Calculated properties

compound & space group & system & method & remark & energy of substitution [eV] \\
\hline
hexagonal YbHg$_2$ & P6/mmm & Ta atom occupying an Yb lattice site (TaYb), 1 in every 12 substituted & r2SCAN & doubtful & 4.1 \\
In6GaP3As4 & R3m & Te substituting for As (site 4 of 4), 1 in 16 & SOGGA & doubtful: it includes the strain energy of another functional's geometry & 0.4 \\
tetragonal MnAl & P4/mmm & Pt atom occupying an Al lattice site (PtAl), 1 in every 16 substituted & HSE06 & doubtful: it includes the strain energy of another functional's geometry & -1.9 \\
trigonal Ta$_2$WSe$_4$Te$_2$ & P3m1 & As atom occupying a Se lattice site (AsSe) (site 2 of 4), 1 in every 16 substituted & LDA & doubtful: it includes the strain energy of another functional's geometry & 1.7 \\